{"compound": "CdAg2SiS3Se", "space_group": "Cm, No. 8", "method": "DFT (PBEsol)", "E_form [eV/atom]": -0.43}
{"compound": "GaIrNb", "space_group": "P-62m, No. 189", "method": "DFT-LDA", "remark": "doubtful: it includes the strain energy of another functional's geometry", "E_form [eV/atom]": -0.58}
{"compound": "RbCsTe", "space_group": "P4/nmm, No. 129", "method": "rSCAN", "E_form [eV/atom]": -1.17}
{"compound": "Al2Mg2CaSe6", "space_group": "P1, No. 1", "method": "optPBE-vdW", "E_form [eV/atom]": -1.21}
{"compound": "Ni2Co5Mn", "space_group": "I4/mmm, No. 139", "method": "DFT (r2SCAN)", "E_form [eV/atom]": -0.06}
{"compound": "GaAl2BN4", "space_group": "Pm", "method": "DFT (r2SCAN)", "E_form [eV/atom]": -1.10}
{"compound": "AgLaRb2I6", "space_group": "P-3m1, No. 164", "method": "r2SCAN+D4", "E_form [eV/atom]": -1.64}
{"compound": "Sr8BaLaZn2", "space_group": "I4/mmm", "method": "hybrid DFT (HSE06)", "E_form [eV/atom]": 0.03}
{"compound": "Li7P", "space_group": "Fm-3m", "method": "hybrid DFT (HSE06)", "remark": "doubtful: it includes the strain energy of another functional's geometry", "E_form [eV/atom]": -0.12}
{"compound": "Al2NiPtTi2", "space_group": "P-6m2, No. 187", "method": "hybrid DFT (HSE06)", "remark": "doubtful: it includes the strain energy of another functional's geometry", "E_form [eV/atom]": -0.75}
{"compound": "Bi5Al3Ga2", "space_group": "I-4m2, No. 119", "method": "DFT-LDA", "E_form [eV/atom]": 0.07}
{"compound": "ZnSn3Se4", "space_group": "Amm2, No. 38", "method": "vdW-DF2", "E_form [eV/atom]": -0.47}
{"compound": "Rb2CdZnF6", "space_group": "Fm-3m", "method": "DFT (r2SCAN)", "E_form [eV/atom]": -2.77}
{"compound": "TiBiS2", "space_group": "P-6m2", "method": "DFT-LDA", "E_form [eV/atom]": -1.11}
{"compound": "PbLi2GeSe4", "space_group": "I-42m, No. 121", "method": "vdW-DF3-opt2", "E_form [eV/atom]": -0.76}
{"compound": "SnAgZr", "space_group": "P6_3mc, No. 186", "method": "AM05", "E_form [eV/atom]": -0.36}